Compound, Symmetry, Case, Functional, Average DOS within approximately ±0.4 eV of the Fermi level [states/eV per atom]
Ta2Pt2Se5Te3, P3m1, "neutral Se-on-Te antisite (site 2 of 3), 36-atom cell", rev-vdW-DF2, 0.413
yttrium platinum nitride (Y₂PtN₂), I4/mmm, "neutral native platinum interstitial, 25-atom supercell", r2SCAN+SOC, 0.131